Relaxed structures from a DFT study of the aqueous cleavage of the Ge-O bond of GeH3-OH by HF; 3 further explicit waters

They can include metastable forms and fragments. Learned potentials proposed many of the starting structures.

The reactants' complex (1 F, 1 Ge, 11 H and 4 O atoms, singlet), relaxed in B3LYP-D4 in a continuum of water:
17
pbc="F F F"
Ge 0.401 -2.375 -0.256
O -0.182 -1.262 1.099
F -2.283 -0.18 0.809
O 1.067 1.846 -0.944
O -1.644 1.535 -1.217
O 1.612 0.678 1.451
H 1.588 -3.153 0.323
H 0.797 -1.477 -1.436
H -0.824 -3.248 -0.539
H 0.489 -0.547 1.306
H -1.359 -0.668 0.942
H -1.949 0.959 -0.482
H 1.392 1.31 2.152
H 1.448 1.162 0.599
H 0.091 1.736 -1.07
H -2.114 2.374 -1.092
H 1.471 1.311 -1.644

The products' complex (1 F, 1 Ge, 11 H and 4 O atoms, singlet), relaxed in B3LYP-D4 in a continuum of water:
17
pbc="F F F"
Ge -1.878 0.199 -1.576
O -0.263 -1.535 1.358
F -2.408 -1.083 -0.399
O 1.556 -1.269 -0.696
O 0.339 1.038 2.199
O 1.961 1.36 0
H -0.947 -0.554 -2.53
H -1.186 1.234 -0.689
H -3.195 0.664 -2.202
H -0.117 -0.628 1.721
H 0.894 -1.448 0.02
H 1.044 -1.308 -1.518
H 2.897 1.481 0.221
H 0.929 1.252 1.434
H 1.888 0.424 -0.315
H -1.1 -1.467 0.861
H -0.414 1.642 2.111

An intermediate (1 F, 1 Ge, 11 H and 4 O atoms, singlet), relaxed in B3LYP-D4 in a continuum of water:
17
pbc="F F F"
Ge 0.161 -0.711 -1.53
O 1.924 0.115 -1.559
F -1.785 -1.608 -1.214
O -2.128 -0.736 1.126
O 1.786 1.21 0.823
O -0.551 1.074 1.743
H 0.531 -1.526 -0.289
H 0.184 -1.405 -2.898
H -0.628 0.599 -1.415
H 1.996 0.782 -2.26
H -2.023 -1.122 0.191
H -1.191 0.265 1.428
H -2.028 -1.48 1.74
H 2.408 0.739 1.399
H 1.913 0.817 -0.102
H -0.982 1.912 1.502
H 0.413 1.075 1.318

An intermediate (1 F, 1 Ge, 11 H and 4 O atoms, singlet), relaxed in B3LYP-D4 in a continuum of water:
17
pbc="F F F"
Ge -1.012 0.816 1.161
O -2.42 0.695 -0.709
F 0.174 0.805 2.645
O 2.297 -0.536 1.615
O -0.769 -0.703 -2.305
O 1.687 -0.739 -1.083
H -1.081 -0.701 1.016
H -0.094 1.615 0.239
H -2.171 1.543 1.839
H -1.869 0.194 -1.372
H 1.874 -0.671 -0.115
H 3.101 -0.004 1.718
H 0.095 -0.753 -1.824
H -1.06 -1.623 -2.398
H 1.595 -0.028 2.078
H -2.584 1.564 -1.109
H 2.239 -1.472 -1.395

An intermediate (1 F, 1 Ge, 11 H and 4 O atoms, singlet), relaxed in B3LYP-D4 in a continuum of water:
17
pbc="F F F"
Ge 0.821 -0.187 -1.209
O 2.424 0.344 0.339
F -2.612 -0.488 -1.028
O 0.697 0.583 2.372
O -0.713 -0.646 -2.427
O -1.85 0.14 1.424
H 0.514 -1.381 -0.315
H 0.303 1.2 -0.845
H 1.928 -0.306 -2.252
H -1.646 -0.571 -1.816
H -0.802 -0.041 -3.182
H -2.303 -0.496 1.998
H -0.204 0.424 1.992
H 0.656 1.47 2.759
H 3.033 -0.389 0.522
H -2.121 -0.109 0.5
H 1.874 0.453 1.167
